{"compound": "La₂AgSBr₅", "space_group": "Cm", "method": "r2SCAN meta-GGA", "heat of formation [eV/atom]": -1.9}
{"compound": "Zn(SeCN)₂", "space_group": "I-4", "method": "r2SCAN+rVV10", "mass per unit volume [g/cm3]": 3.28, "decomposition energy (negative if stable) [meV/atom]": 370, "cohesive energy [eV/atom]": 4.46}
{"compound": "ZnSO4", "space_group": "Cmcm", "method": "r2SCAN+rVV10", "theoretical bandgap energy [eV]": 4.6}
{"compound": "delafossite AgTaN₂", "space_group": "R-3m", "method": "r2SCAN+rVV10", "mass per unit volume [g/cm3]": 9.87, "decomposition energy (negative if stable) [meV/atom]": 223, "cohesive energy [eV/atom]": 5.90}
{"compound": "BaSnCl₄", "space_group": "Amm2", "method": "r2SCAN meta-GGA", "mean atomic volume [Å³ per atom]": 31}
{"compound": "BaPb₃Sn₂", "space_group": "P-3m1", "method": "r2SCAN, from the optical spectrum", "Drude plasma frequency [eV]": 5.51}
{"compound": "ordered K₀.₅Na₂.₅AlF₆", "space_group": "R3", "method": "a learned potential, harmonic, on a structure that the potential relaxed and DFT didn't", "wavenumber of the lowest-lying q = 0 optical phonon computed with an ML potential (negative for an unstable mode) [cm^-1]": 67, "maximum phonon frequency at Γ from a machine-learned interatomic potential (no NAC) [cm^-1]": 687, "lowest phonon frequency at cell-doubling wavevectors from a machine-learning potential (negative if imaginary) [cm^-1]": 47, "wavenumber of the largest imaginary mode from a machine-learned force field (written as negative, 0 if absent) [cm^-1]": 0, "maximum phonon frequency (machine-learning potential) [cm^-1]": 692, "average phonon frequency from a machine-learning interatomic potential [cm^-1]": 285}
{"compound": "B2 LuZn", "method": "r2SCAN meta-GGA", "mass per unit volume [g/cm3]": 9.56, "decomposition energy (negative if stable) [meV/atom]": -65, "cohesive energy [eV/atom]": 3.26, "density of states at the Fermi energy [per eV per atom]": 0.626}
{"compound": "LiPbLaSe₃", "space_group": "Imm2", "method": "HSE06 hybrid DFT", "theoretical bandgap energy [eV]": 2.3}
{"compound": "KRhGe", "space_group": "P4/nmm", "method": "optB88-vdW", "theoretical bandgap energy [eV]": 0.0}
{"compound": "LiAlC", "space_group": "P6₃mc", "method": "r2SCAN with independent particles and HSE06's gap, where absorption reaches 1 per μm", "remark": "by direct transitions alone, 1.46 eV above the indirect gap", "threshold energy hν for an absorption coefficient of 1 per micron [eV]": 3.92}
{"compound": "Cu2BeSiS4", "space_group": "I-4", "method": "r2SCAN meta-GGA", "mean atomic volume [Å³ per atom]": 17}
{"compound": "cubic perovskite SrCrO3", "space_group": "Pm-3m", "method": "r2SCAN+U", "total magnetic moment per atom [μ_B/atom]": 0.0}
{"compound": "ZnGe2Se3", "space_group": "R3m", "method": "r2SCAN+rVV10", "mean atomic volume [Å³ per atom]": 23}
{"compound": "Rb₂CdIn₄As", "space_group": "Pmmn", "method": "r2SCAN+rVV10", "mean atomic volume [Å³ per atom]": 30}
{"compound": "BiCl₂F", "space_group": "Pnma", "method": "r2SCAN, of the electrons alone, at long wavelengths", "birefringence δ": 0.303, "optical index n": 2.155}
{"compound": "ordered Zn₂SeI₁.₅Br₀.₅", "space_group": "Pmm2", "method": "HSE06+D3", "total magnetic moment per atom [μ_B/atom]": 0.0}
{"compound": "WOF₂", "space_group": "C2/m", "method": "r2SCAN+rVV10", "lowest plasma energy ħω_p over all polarisations [eV]": 0.27, "α_sol (flat surface) [%]": 56, "plasmonic figure of merit −ε′/ε″ at 633 nm": 0.00, "reflectance (633 nm) [%]": 46, "T_vis (daylight, 10 nm thick film) [%]": 69, "reflectance contrast between polarisations at 633 nm [points]": 89}
{"compound": "Si(CN₂)₂", "space_group": "Pn-3m", "method": "r2SCAN+D4", "heat of formation [eV/atom]": -0.2}
{"compound": "ZnBe4S5", "space_group": "I-4", "system": "temperature: 300, bands: hse06, carriers: holes, doping: 19", "method": "r2SCAN's bands fitted to HSE06's (with spin-orbit coupling)", "bandgap of the input band structure (HSE06 with SOC) [eV]": 4.15}
{"compound": "Li₃P", "space_group": "Fm-3m", "method": "r2SCAN meta-GGA", "heat of formation [eV/atom]": -0.8}
{"compound": "ScNbB₃", "space_group": "Cmcm", "method": "phonons alone in r2SCAN, at 300 K", "mean free path of conduction electrons at 300 K with the r2SCAN meta-GGA [nm]": 10.7}
{"compound": "Zr3Te2", "space_group": "I4/mmm", "method": "r2SCAN meta-GGA", "mass per unit volume [g/cm3]": 6.61, "decomposition energy (negative if stable) [meV/atom]": 29, "cohesive energy [eV/atom]": 5.17, "density of states at the Fermi energy [per eV per atom]": 0.37}
{"compound": "Li2Ba3AgAs3", "space_group": "P-6m2", "method": "r2SCAN+rVV10", "mass per unit volume [g/cm3]": 5.16, "cohesive energy [eV/atom]": 3.57}